First-principles data

Q: What does LDA (VWN) give for LiCrS2 (C2/m, No. 12)?
A: The hole mass (harmonic mean over directions) is 1.344 m_e and the largest spin moment on one atom is 2.518 μB.
Measurements on LiCrS2 (P-3m1) find an ordered moment of 2.26 μB (for Cr, powder neutron diffraction).

Task: estimate the DFT-PBEsol result for Cu2InGaS4 (I-42m) (at 1.5 GPa).
Answer: hole mass (harmonic mean over directions) 0.219 m_e

Q: What does DFT-HSE06 give for BaHSeI (P63mc, No. 186) (in the BaHSI lattice) (remark: doubtful)?
A: The hole mass (harmonic mean over directions) is 1.826 m_e.

Q: What does MVS give for NaCdAsO4 (I-4, No. 82)?
A: The hole mass (harmonic mean over directions) is 5.371 m_e.

Q: What does DFT-r2SCAN give for BaYLiTe3 (P21/m, No. 11) (in the BaYLiSe3 lattice)?
A: The hole mass (harmonic mean over directions) is 0.487 m_e.

Task: estimate the DFT-HSE06 result for BaHfSb2O8 (C2/m) (+1.5% biaxial strain in the (001) plane) (remark: doubtful).
Answer: hole mass (harmonic mean over directions) 4.274 m_e

Q: What does DFT-r2SCAN give for Cd2InSbO6 (R3, No. 146) (uniaxial strain ∥ [0001]: +1.5%)?
A: The hole mass (harmonic mean over directions) is 2.235 m_e, the energy relative to the unstrained cell is 1.105 meV/atom and the uniaxial stress, positive in tension is 2.128 GPa.

Task: estimate the MS2 result for La2ScFeO6 (P-6m2, No. 187).
Answer: hole mass (harmonic mean over directions) 1.250 m_e and largest spin moment on one atom 4.034 μB

Task: estimate the DFT-r2SCAN result for InGaAl2O6 (Cm, No. 8).
Answer: hole mass (harmonic mean over directions) 1.102 m_e

Task: estimate the MS1 result for BaAl2HfO6 (R32, No. 155).
Answer: hole mass (harmonic mean over directions) 1.039 m_e

Task: estimate the DFT-HSE06 result for MgVO3 (Cmcm, No. 63) ((100) plane strained biaxially by +0.8%).
Answer: hole mass (harmonic mean over directions) 5.224 m_e, largest spin moment on one atom 1.026 μB, energy relative to the unstrained cell 1.429 meV/atom and mean in-plane stress, positive in tension 2.232 GPa

Task: estimate the TASK result for Cs2H2SSe (P-1, No. 2) (ordering with P-1 symmetry, 100% of pairs unlike) (remark: doubtful).
Answer: hole mass (harmonic mean over directions) 1.544 m_e